formula & symmetry & system & measured & theory & remark & result \\
\hline
Sc$_{3}$Se$_{2}$SF$_{3}$ & R32 & - & - & PET-MAD-S 1.6+D3(BJ) (machine-learned potential) & - & lowest zone-center optical phonon frequency (negative if imaginary) 80.17 1/cm \\
Au$_{2}$Al$_{2}$SSe$_{3}$ & C2 & - & - & DFT-LDA & - & theoretical band-gap energy 1.75 eV \\
SrZn$_{2}$P$_{2}$ & I4/mmm & - & - & SOGGA11 & - & E$_{f}$ -0.72 eV/atom \\
lithium zinc arsenide & P4/nmm & - & - & PET-MAD-S 1.6 (machine-learned potential) & - & C44 29.13 GPa; Poisson's ratio (Hill) 0.280; longitudinal sound speed in the polycrystalline material 4.134 km/s; polycrystalline transverse sound velocity 2.286 km/s; θ$_{D}$^el 293.9 K \\
Mg$_{2}$Zr$_{2}$Al & I4/mmm & - & - & PET-OMat-S (machine-learned potential) & - & lowest zone-center optical phonon frequency (negative if imaginary) 102.4 1/cm \\
Mg$_{2}$Zn$_{4}$S$_{5}$Se & Pmm2 & - & - & BEEF-vdW & - & cell volume per atom 17.9 Å3/atom \\
Fe$_{2}$Zn$_{2}$OSe$_{3}$ & C222 & - & - & DFT (PBEsol) & - & longitudinal sound speed in the polycrystalline material 4.141 km/s; polycrystalline transverse sound velocity 1.830 km/s; θ$_{D}$^el 234.5 K \\
AuCuF$_{6}$ & R$\bar{3}$ & +4.5% shear strain between [0001] and [11-20] & - & r2SCAN meta-GGA & - & strain energy E$_{s}$ 2.597 meV per atom; shear stress σ$_{s}$ 1.343 GPa \\
anatase-type zirconia & I4$_{1}$/amd & +1.2% biaxial strain in the (110) plane & unstrained ZrO2 (cubic, Fm-3m): thermal conductivity = 2 W/(m K) (ceramic); unstrained ZrO2 (fluorite, Fm-3m): thermal conductivity = 2.1 W/(m K); unstrained ZrO2 (phase not stated): thermal conductivity = 2 W/(m K) (typical value) & DFT (PBEsol) & - & lowest zone-center optical phonon frequency (negative if imaginary) 112.5 1/cm; lattice thermal conductivity at 300 K, averaged over x, y and z 12.98 W/m-K; κ$_{L}$ (⊥ c, 300 K) 15.50 W/m-K; c-axis κ$_{lat}$ at 300 K 7.951 W/m-K; lattice thermal conductivity (κ$_{xx}$ + κ$_{yy}$ + κ$_{zz}$)/3 at 300 K with one isotope per element 13.11 W/m-K \\
Te2Se & R3m & -3% biaxial strain in the (0001) plane & - & DFT-LDA & - & cell volume per atom 28.4 Å3/atom \\
Zr$_{2}$Nb$_{2}$SnGe & Cmcm & - & - & HSE06 hybrid DFT & doubtful: the cell and its end members may not have kept one structure & excess enthalpy over a mechanical mixture of I4/mmm ZrNbSn and I4/mmm ZrNbGe 35.29 meV per atom \\
PbTiSe$_{3}$ & P$\bar{1}$ & - & - & r2SCAN meta-GGA & - & DOS within ~0.4 eV of E$_{F}$ 0.273 states/eV per atom; maximum zone-centre vibrational frequency of the computational cell 331.4 1/cm \\